Computed values

We ran r²SCAN+rVV10 on SrRb2CsCl5 (Immm) and found that its mean electron mass is 0.48 m_e.

When V4Cu3CaO12 (R-3) is calculated with r²SCAN+U, the mean Bader basin volume (Ca) is 10.6 Å³, the mean Bader basin volume (Cu) is 9.4 Å³, the mean Bader basin volume (V) is 6.7 Å³ and the mean Bader basin volume (O) is 10.7 Å³.

We ran r2SCAN on Cu3Al (Immm) and found that its permittivity at 633 nm (ε1) is -11 and its permittivity at 633 nm (ε2) is 3.0.

We ran r2SCAN on NbTi2N3 (Immm) and found that its plasma frequency is 7.34 eV, its rms Fermi velocity is 6.99 ×10⁵ m/s, its resistivity times mean free path is 6.75 ×10⁻¹⁶ Ω m², its lowest plasma frequency is 6.00 eV, its highest plasma frequency is 8.63 eV and its resistivity times mean free path along best axis is 5.11 ×10⁻¹⁶ Ω m².

When Pb2CN2Br2 (C2/m) is calculated with r²SCAN+rVV10, the distance to the next valence band is 0.66 eV.

We ran r²SCAN+rVV10 on osmium tetrabromide (Pbca) and found that its sizes of spin moments (with spin-orbit coupling, Os) is 0.96 μB.

When UScO4 (P21/c) is calculated with r²SCAN+U, the elastic constant (C11) is 241 GPa, the elastic constant (C12) is 128 GPa, the elastic constant (C13) is 133 GPa, the elastic constant (C22) is 187 GPa, the elastic constant (C23) is 137 GPa and the elastic constant (C33) is 317 GPa.

We ran r2SCAN on Al3MnLa2 (R-3m) and found that its resistivity times mean free path along worst axis is 18.6 ×10⁻¹⁶ Ω m² and its spin polarisation of current is 45 %.

When RhCaSbO6 (P-31c) is calculated with r2SCAN, the bulk modulus is 111 GPa.

When InNa4SbO6 (C2) is calculated with r2SCAN, the quadrupole coupling size (Sb) is 27.3 MHz and the highest NQR line (Sb) is 7.65 MHz.

We ran r2SCAN on Hf4C3S (R-3m) and found that its width of hyperbolic range is 0.04 eV and its mean interband ε2 from 800 to 2500 nm is 28.

When PdBrCl (P21/c) is calculated with r²SCAN+rVV10, the hole density of states mass is 5.6 m_e, the effective density of valence states at 300 K is 3.4e+20 per cm³ and the distance to the next valence band is 0.00 eV.